{"formula": "AlAs(110) covered by In", "xc": "DFT (r2SCAN)", "interface energy [J m⁻²]": 0.384}
{"formula": "GaAs(110) covered by Sc", "xc": "DFT (r2SCAN)", "interface energy [J m⁻²]": -2.79}
{"formula": "Si(111) covered by NiSi", "xc": "DFT (r2SCAN)", "interface energy [J m⁻²]": 1.21}
{"formula": "Cu/Re interface", "xc": "DFT (r2SCAN)", "interfacial energy [J m⁻²]": 1.16, "work of separation W_sep [J m⁻²]": 3.17}
{"formula": "InGaP2(001) covered by Lu", "xc": "DFT (r2SCAN)", "interface energy [J m⁻²]": -3.40}
{"formula": "BAs(001) covered by Tb", "xc": "DFT (r2SCAN)", "interface energy [J m⁻²]": -1.53}
{"formula": "Si(001) covered by PtGa2", "xc": "DFT (r2SCAN)", "interface energy [J m⁻²]": 0.759}
{"formula": "CdS(0001) covered by Ru", "xc": "DFT (r2SCAN)", "interface energy [J m⁻²]": 1.05}
{"formula": "SiGe(110) covered by IrSi", "xc": "DFT (r2SCAN)", "interface energy [J m⁻²]": 1.14}
{"formula": "Ag on Si(001)", "xc": "DFT (r2SCAN)", "interface energy [J m⁻²]": 0.939}
{"formula": "AlSb(001) covered by Na", "xc": "DFT (r2SCAN)", "interface energy [J m⁻²]": -0.868}
{"formula": "V on Si(110)", "xc": "DFT (r2SCAN)", "interface energy [J m⁻²]": -0.0244}
{"formula": "SiGe(110) covered by Ba", "xc": "DFT (r2SCAN)", "interface energy [J m⁻²]": -0.500}
{"formula": "Pt2Ge on InAs(001)", "xc": "DFT (r2SCAN)", "interface energy [J m⁻²]": 0.449}
{"formula": "ZrSi2 on CdSe(0001)", "xc": "DFT (r2SCAN)", "interface energy [J m⁻²]": -0.727}
{"formula": "InP(110) covered by Cu", "xc": "DFT (r2SCAN)", "interface energy [J m⁻²]": 1.02}
{"formula": "CdSe(0001) covered by Zr5Si3", "xc": "DFT (r2SCAN)", "interface energy [J m⁻²]": -0.778}
{"formula": "BeTe(001) covered by C49-TiSi2", "xc": "DFT (r2SCAN)", "interface energy [J m⁻²]": 0.531}
{"formula": "Ge(111) covered by HfSi2", "xc": "DFT (r2SCAN)", "interface energy [J m⁻²]": 0.731}
{"formula": "AlSb(001) covered by K", "xc": "DFT (r2SCAN)", "interface energy [J m⁻²]": -0.665}
{"formula": "RhGe on Si(110)", "xc": "DFT (r2SCAN)", "interface energy [J m⁻²]": -0.0159}
{"formula": "InGaAs2(001) covered by PtSi", "xc": "DFT (r2SCAN)", "interface energy [J m⁻²]": 0.798}
{"formula": "GaP(001) covered by Tb", "xc": "DFT (r2SCAN)", "interface energy [J m⁻²]": -3.00}
{"formula": "AlSb(001) covered by Pt", "xc": "DFT (r2SCAN)", "interface energy [J m⁻²]": -2.98}